First-principles data

Crystal, Theory, Remark, Hopping diffusion barrier in the easiest direction [eV]
single F adatom on the Hf(0001) surface, RPBE, the same calculation in r2SCAN+rVV10 missed its lab check on barriers; the program warned about an electronic state; the slab's magnetism may be an artefact, 0.349
single Al atom adsorbed on the Ru(0001) surface at a biaxial tensile strain of 3%, DFT-PBEsol, not checked against measurements, 0.224